Simulation summary

According to r²SCAN+rVV10, EtCOOH adsorbed on bare α-Al2O3(0001) (0.73 intact molecules per nm²) (remark: at best metastable, as a reacted form is lower in r2SCAN+rVV10) has a surface distortion energy of 0.37 eV, an adsorbate contribution to the deformation energy of 0.15 eV, an interaction energy of adsorbate and substrate frozen in their adsorbed geometries of -2.29 eV and an Ec^nl contribution to E_ads of -0.29 eV. At the r²SCAN+rVV10 level, SiMe3(NHSiMe3) adsorbed on fluorinated monoclinic HfO2(-111), with 18.3 F per nm² (coverage 0.76 per nm², intact) (remark: the surface is metastable, as it has a lower form; a bond of the surface opens) shows a surface distortion energy of 0.13 eV, an adsorbate contribution to the deformation energy of 0.04 eV, an interaction energy of adsorbate and substrate frozen in their adsorbed geometries of -0.89 eV and an Ec^nl contribution to E_ads of -0.54 eV. According to r²SCAN+rVV10, C₂H₄ on the siloxane-terminated α-quartz SiO₂(0001) surface (0.70 intact molecules per nm²) has a surface distortion energy of 0.00 eV, an adsorbate contribution to the deformation energy of 0.00 eV, an interaction energy of adsorbate and substrate frozen in their adsorbed geometries of -0.18 eV, an Ec^nl contribution to E_ads of -0.12 eV, a ΔZPVE upon adsorption of 0.02 eV and a highest normal-mode wavenumber of the adsorbate in the harmonic approximation of 3220 cm-1. According to r²SCAN+rVV10, CF₃ on the Si(100)-(2×1):Cl surface, one Cl on every dimer atom (0.85 intact molecules per nm²) (remark: a bond of the surface opens) has a surface distortion energy of 2.51 eV, an adsorbate contribution to the deformation energy of 0.17 eV, an interaction energy of adsorbate and substrate frozen in their adsorbed geometries of -3.05 eV, an Ec^nl contribution to E_ads of -0.30 eV, a ΔZPVE upon adsorption of 0.04 eV and a highest normal-mode wavenumber of the adsorbate in the harmonic approximation of 1129 cm-1.